Simulation summary

Formula  Symmetry  System  Functional  Calculated largest energy gap near the Fermi level [eV]  Calculated highest occupied to lowest unoccupied eigenvalue gap [eV]  measured
AgZn2InS4  I-42m  Hg_{Zn}, 1 in 10  GW (G0W0@r2SCAN)  1.818  1.818  undoped Ag0.5In0.5ZnS2 (alloy): optical gap 1.95 eV (solid solution of ZnS and AgInS2)
LiScRhSb  F-43m  Ru_{Rh}, 1 in 8  DFT-PBEsol  1.000  0.000  -
BeAl2Te4  I-4  neutral Va_{Al} (site 2 of 2), 35-atom cell  r2SCAN+D3(BJ)  1.155  0.000  -
YSc4In3N8  P2/m  Ca_{Sc} (site 2 of 2), 1 in 12  DFT-HSE06  2.215  0.000  -